1. Pb4Rh6NbTi in Cmmm: DFT-HSE06 atomic volume 17.3 A^3/atom